Computed values

Compound, Symmetry, Case, Functional, Remark, Result
Sr2TiPbO6, P4/mmm, -, PBE, without LO-TO splitting, highest phonon wavenumber at q = 0 (without LO–TO splitting) 727 cm^-1
Cu2Cr2PAs, P4mm, -, LDA, -, magnetization M 0.03 μB per atom
ScCdInO4, R3m, -, r2SCAN, -, volume per atom 13.7 Å³ per atom
Ti8Al4CN3, P2/m, +3% biaxial strain in the (001) plane, PBE, -, energy relative to the unstrained structure 21.29 meV per atom; average in-plane stress (σxx + σyy)/2 (tensile > 0) 8.113 GPa
K4CuAlF8, C2/m, -1% biaxial strain in the (001) plane, PBEsol+D3(BJ), -, calculated minimum direct energy gap 1.840 eV
MgZn3S3Se, R3m, "+1.5% uniaxial strain along [1-100], other dimensions held", PBE+D3(BJ), -, direction-averaged hole mass mh (harmonic mean) 0.394 m₀
Ag5AuIn2, C222, -1.6% uniaxial strain along [010], LAK, "doubtful: the k-mesh, or the interpolation on it, may be too coarse", N(E) within ~0.2 eV of EF 0.291 states/eV per atom
Zr3Si2O10, C2/m, -, MACE-MPA-0 (machine-learned potential), -, Voigt–Reuss–Hill shear modulus 47.91 GPa; modulus of elasticity (Hill average) 119.2 GPa; νH 0.243; isotropic aggregate VP 5.639 km/s; transverse acoustic velocity vT in polycrystalline form 3.284 km/s; Debye temperature ΘD from the average sound velocity 471.1 K
YScN2, P4/mmm, -1% uniaxial strain along [110], PBEsol, -, lowest Γ-point phonon frequency excluding acoustic modes (imaginary reported as negative) -150.7 cm^-1
Pd4GeSi3, Pm, -, MACE-MPA-0 (machine-learned potential), -, volume per atom 15.1 Å³ per atom
NiPtGeSi, Pmn2_1, -, revPBE, -, volume per atom 14.9 Å³ per atom
SrCaO2, R-3m, -, HSE06@PBE, -, calculated electronic band gap 5.22 eV
RuNiAl2, P4/mmm, -, PBE, -, volume per atom 12.9 Å³ per atom
Hf3TiW8, R3m, -0.8% uniaxial strain along [0001], PBEsol, -, N(E) within ~0.4 eV of EF 0.476 states/eV per atom; energy relative to the unstrained structure 1.044 meV per atom; axial stress under uniaxial loading (tensile positive) -2.276 GPa
Cd3SnS2Te2, P4/mmm, at 1 GPa, r2SCAN, -, volume per atom 25.0 Å³ per atom
Y4PTe3, Pm-3m, -, PET-MAD-S 1.6 (machine-learned potential), -, bulk elastic modulus 66 GPa
TaSiC2, P3m1, -, MACE-MPA-0 (machine-learned potential), -, lowest Γ-point phonon frequency excluding acoustic modes (imaginary reported as negative) -41.55 cm^-1
ZrTaAl2, P4/mmm, -, PBE, -, N(E) within ~0.2 eV of EF 0.590 states/eV per atom; average electron speed at the Fermi level 5.319 10⁵ m/s
PtPdSi2, Pmn2_1, +1.12% shear strain between [001] and [100], CHGNet 0.3.0 (machine-learned potential), -, energy relative to the unstrained structure 0.099 meV per atom; shear stress τ 0.267 GPa
SiGe, Cm, -1% biaxial strain in the (010) plane, Tersoff (force field), -, volume per atom 21.0 Å³ per atom
ScGa2AlN4, P-42m, at 8 GPa, PBEsol, -, volume strain εV -4.069 %
Ti2WGe6, C222, "+3% biaxial strain in the (001) plane, other dimensions held", r2SCAN, -, N(E) within ~0.2 eV of EF 0.307 states/eV per atom; energy relative to the unstrained structure 26.02 meV per atom; average in-plane stress (σxx + σyy)/2 (tensile > 0) 8.518 GPa
Mg2ScSbO2, I4/mmm, at 4 GPa, PET-OMAD-S (machine-learned potential), -, volume per atom 14.3 Å³ per atom
SnSi7C8, R3m, -, PBEsol, -, lowest Γ-point phonon frequency excluding acoustic modes (imaginary reported as negative) 76.66 cm^-1
TaNbN2, Pmm2, at 5 GPa, LDA, -, N(E) within ~0.2 eV of EF 0.078 states/eV per atom
NbCrN, P4/nmm, +2.4% biaxial strain in the (001) plane, WC, -, N(E) within ~0.2 eV of EF 0.456 states/eV per atom
Al4PSb3, Pmm2, -, MACE-MPA-0+D3(BJ) (machine-learned potential), -, lowest Γ-point phonon frequency excluding acoustic modes (imaginary reported as negative) 62.32 cm^-1
Cs2SiTe4, P-1, -, r2SCAN0, -, calculated electronic band gap 2.78 eV
Ga4GeTe7, P-3m1, -, rev-vdW-DF2, -, formation energy -0.16 eV/atom
InScO3, P3m1, -, LAK, -, lowest Γ-point phonon frequency excluding acoustic modes (imaginary reported as negative) 112.8 cm^-1
AlB2P2Sb, P3m1, at 10 GPa, HSE06@PBE, -, calculated minimum direct energy gap 1.546 eV
Heusler MnCo2Sb, Fm-3m, -, r2SCAN, -, average electron speed at the Fermi level 8.383 10⁵ m/s; largest on-site spin moment 3.616 Bohr magnetons